L12 Fe₃Pt [No. 221] | DFT-PBEsol | bulk modulus: 184 GPa
cubic Be-Gd-Ru compound Be₂Gd₅Ru₃ [No. 199] | PBE+U | net magnetic moment: 3.6 μB/atom
orthorhombic platinum palladium silicide PtPdSi₂ [No. 31] | DFT (LDA) | formation energy: -0.7 eV/atom
tantalum(IV) sulfide, atomically thin sheet | DFT (LDA) | density of states within about 0.2 eV of the Fermi level: 0.745 states/eV per atom
orthorhombic Cs1 S1 Se1 Ti1 [No. 25] | DFT-PBE | net magnetic moment: 0.2 μB/atom
hexagonal In-Cu compound InCu₂ [No. 191] | DFT-r2SCAN | density of states within about 0.2 eV of the Fermi level: 0.209 states/eV per atom | mean Fermi velocity: 11.75 10⁵ m/s
pseudobrookite magnesium dititanate, +1.5% (001) biaxial strain, out-of-plane dimension fixed | DFT-PBE | energy relative to the unstrained cell: 6.215 meV/atom | mean in-plane stress, positive in tension: 5.907 GPa
zirconium tin platinum selenide ZrSn₂PtSe₈, atomically thin sheet, under an in-plane biaxial strain of +1.5% | DFT-PBEsol | ionization energy: 5.9 eV